First-principles data

r2SCAN+rVV10 on rescaled r2SCAN geometries run on cubic V (vanadium) in No. 229, C–vacancy complex, vacancies in equilibrium, under 1 bar each of CH4 and H2, if no compound forms (remark: not checked against measurements; run without spin, though r2SCAN would give the crystal moments) finished: log10 of the solubility in C atoms per host atom (100 °C) = -19.2, log10 of the solubility in C atoms per host atom (400 °C) = -7.7, log10 of the solubility in C atoms per host atom (800 °C) = -2.2
r2SCAN+rVV10 on rescaled r2SCAN geometries run on tetragonal TiAl (titanium aluminide) in No. 123, carbon interstitial defect, under 1 bar each of CH4 and H2, if no compound forms (remark: not checked against measurements; run without spin, though r2SCAN would give the crystal moments; beyond the dilute limit, so only a formal value) finished: log10 of the solubility in C atoms per host atom (100 °C) = 4.0, log10 of the solubility in C atoms per host atom (400 °C) = 4.4, log10 of the solubility in C atoms per host atom (800 °C) = 4.8
DFT-r2SCAN run on cubic Pd (palladium) in No. 225, carbon interstitial defect, under 1 bar each of CH4 and H2, if no compound forms (remark: this method missed its lab check on heats of solution; run without spin, though r2SCAN would give the crystal moments) finished: log10 of the solubility in C atoms per host atom (100 °C) = -12.6, log10 of the solubility in C atoms per host atom (400 °C) = -4.6
DFT-r2SCAN run on trigonal Ni-Al compound Ni₂Al₃ in No. 164, carbon interstitial defect, under 1 bar each of CH4 and H2, if no compound forms (remark: not checked against measurements) finished: log10 of the solubility in C atoms per host atom (100 °C) = -46.6, log10 of the solubility in C atoms per host atom (400 °C) = -23.5, log10 of the solubility in C atoms per host atom (800 °C) = -12.5
PBEsol on rescaled r2SCAN geometries run on cubic Ir (iridium) in No. 225, carbon interstitial defect, under 1 bar each of CH4 and H2, if no compound forms (remark: the same calculation in r2SCAN missed its lab check on heats of solution) finished: log10 of the solubility in C atoms per host atom (100 °C) = -44.0, log10 of the solubility in C atoms per host atom (400 °C) = -22.1, log10 of the solubility in C atoms per host atom (800 °C) = -11.7
RPBE on rescaled r2SCAN geometries run on cubic Ta (tantalum) in No. 229, C–vacancy complex, vacancies in equilibrium, under 1 bar each of CH4 and H2, if no compound forms (remark: not checked against measurements) finished: log10 of the solubility in C atoms per host atom (100 °C) = -26.7, log10 of the solubility in C atoms per host atom (400 °C) = -11.9, log10 of the solubility in C atoms per host atom (800 °C) = -4.8
RPBE run on Fe in Im-3m, interstitial C, ferromagnetic, under 1 bar each of CH4 and H2, if no compound forms (remark: this method missed its lab check on heats of solution) finished: log10 of the solubility in C atoms per host atom (100 °C) = -15.6, log10 of the solubility in C atoms per host atom (400 °C) = -6.1
PBEsol on rescaled RPBE geometries run on Ni in Fm-3m, interstitial C, ferromagnetic, under 1 bar each of CH4 and H2, if no compound forms (remark: the same calculation in RPBE missed its lab check on heats of solution; beyond the dilute limit, so only a formal value) finished: log10 of the solubility in C atoms per host atom (800 °C) = -1.7
r2SCAN+rVV10 on rescaled r2SCAN geometries run on cubic Mo (molybdenum) in No. 229, carbon interstitial defect, under 1 bar each of CH4 and H2, if no compound forms (remark: the same calculation in r2SCAN missed its lab check on heats of solution) finished: log10 of the solubility in C atoms per host atom (100 °C) = -25.2, log10 of the solubility in C atoms per host atom (400 °C) = -11.5, log10 of the solubility in C atoms per host atom (800 °C) = -4.8
PBEsol on rescaled RPBE geometries run on cubic Co (cobalt) in No. 225, C–vacancy complex, ferromagnetic, vacancies in equilibrium, under 1 bar each of CH4 and H2, if no compound forms (remark: not checked against measurements) finished: log10 of the solubility in C atoms per host atom (100 °C) = -34.3, log10 of the solubility in C atoms per host atom (400 °C) = -16.3, log10 of the solubility in C atoms per host atom (800 °C) = -7.7
r2SCAN+rVV10 on rescaled r2SCAN geometries run on cubic Nb (niobium) in No. 229, C–vacancy complex, vacancies in equilibrium, under 1 bar each of CH4 and H2, if no compound forms (remark: not checked against measurements) finished: log10 of the solubility in C atoms per host atom (100 °C) = -24.5, log10 of the solubility in C atoms per host atom (400 °C) = -10.6, log10 of the solubility in C atoms per host atom (800 °C) = -4.0